tetragonal TaW4 in I4/m was studied in r2SCAN, where its magnetization M equals 0.00 μB per atom. α-iron(III) fluoride was studied in r²SCAN+rVV10, where its magnetization M equals 0.00 μB per atom. Within r2SCAN, monoclinic Mg3In2S6 in C2/m is found to have a magnetization M of 0.00 μB per atom. trigonal Ca6Pd2Ag in P-31m was studied in r2SCAN, where its magnetization M equals 0.00 μB per atom. rhombohedral RbIn in R-3m was studied in r²SCAN+rVV10, where its magnetization M equals 0.00 μB per atom. orthorhombic tricalcium magnesium disilicate (Ca3MgSi2O8) in Pmc21 was studied in r²SCAN+U, where its magnetization M equals 0.00 μB per atom. rhombohedral Ta8Al in R-3 was studied in r²SCAN+D4, where its magnetization M equals 0.00 μB per atom. Within HSE06, orthorhombic mercury tetraborate (HgB4O7) in Pmn21 is found to have a magnetization M of 0.00 μB per atom. Within r2SCAN, Heusler ScPt2In is found to have a magnetization M of 0.00 μB per atom. tetragonal Tl2SeCl4 in P4/mmm was studied in HSEsol, where its magnetization M equals 0.00 μB per atom. rhombohedral Ti2CN in R-3m was studied in r2SCAN, where its magnetization M equals 0.00 μB per atom. cubic barium polonide (BaPo) in Fm-3m was studied in r²SCAN+rVV10, where its magnetization M equals 0.00 μB per atom. Within r²SCAN+rVV10, rhombohedral ZnPtO3 in R-3 is found to have a magnetization M of 0.00 μB per atom. Within r2SCAN, orthorhombic CaPdGa in Pnma is found to have a magnetization M of 0.00 μB per atom. Within r²SCAN+rVV10, Hf6RePb2 in P-62m is found to have a magnetization M of 0.00 μB per atom. Within r2SCAN, Mn6Ni16Si7 G-phase is found to have a magnetization M of 0.00 μB per atom. Within r2SCAN, Ni5Ir in C2/m is found to have a magnetization M of 0.81 μB per atom. Within r²SCAN+rVV10, tetragonal CaAu2S2 in I41/amd is found to have a magnetization M of 0.00 μB per atom. Within r2SCAN, hexagonal TmAuGe in P63mc (remark: 4f moments left out) is found to have a magnetization M of 0.00 μB per atom. inverse spinel magnesium indium sulfide in Imma was studied in r2SCAN, where its magnetization M equals 0.00 μB per atom. Within r²SCANh, dolomite-type MgSn(BO3)2 is found to have a magnetization M of 0.00 μB per atom. Within r2SCAN, Ti2MoIn in P4/mmm is found to have a magnetization M of 0.00 μB per atom. Within r2SCAN, Y5Al3 in P63/mcm (remark: the magnetic order is undecided) is found to have a magnetization M of 0.13 μB per atom. orthorhombic Er3Ag2Ga9 in Immm was studied in r2SCAN (remark: 4f moments left out), where its magnetization M equals 0.00 μB per atom.